Task: estimate the PBEsol (partly with r²SCAN force constants) + T-matrix and Boltzmann transport result for Nb on Si's site in 3C-SiC in F-43m (charge +1, no free-carrier scattering, 1e20 defects/cm³) (remark: the same calculation in r2SCAN missed its lab check on dopants that give free carriers; the defect's scattering is probably a little low; may not be converged in the phonon mesh; from a small supercell, whose images affect the defect strongly).
Answer: lattice thermal conductivity at 300 K (with only the defect's force-constant change) 290 W/(m K)